RbGaBr6 [P1], Te substituting for Br (site 3 of 6), 1 in 18 / DD-r²SCANH (remark: doubtful) / calculated width of the largest electronic gap close to EF 3.038 eV / calculated highest occupied to lowest unoccupied eigenvalue gap 3.038 eV
Al4Ag5 [I4/mmm], (110)-oriented surface, d_slab = 12.3 Å / HISS (remark: doubtful: it includes the strain energy of another functional's geometry) / E_surf 0.94 J/m²
Na3NbSe4 [I-43m], (001) surface, 7.4 Å film / DFT (PBEsol) / electron affinity 4.43 eV
Sc3Ru2NiSn3 [P-62m] / r2SCAN meta-GGA / cell parameter a 7.433 angstrom / length of lattice vector c 3.413 angstrom / ρ_calc 7.646 g/cm3 / mean nearest-neighbour distance 2.725 angstrom / separation of the closest pair of atoms 2.615 angstrom
ZnCo3 [P-6m2], (11-20)-oriented surface, d_slab = 3.8 Å / PET-OMat-S (machine-learned potential) / E_surf 2.02 J/m²
RuYO4 [P2_1/c], (001)-oriented surface, d_slab = 3.6 Å / HISS+SOC / average DOS within approximately ±0.2 eV of the Fermi level 0.306 states/eV per atom
AgMnSe2 [P-3m1] / r²SCAN+rVV10 / mean atomic volume 20.0 Å3/atom
Ga2AgSc2 [C2/m], (010)-oriented surface, d_slab = 6.3 Å / r2SCAN meta-GGA / mean nearest-neighbour distance 2.656 angstrom / vertical distance between the film's topmost and bottommost nuclei 4.803 angstrom / separation of the closest pair of atoms 2.508 angstrom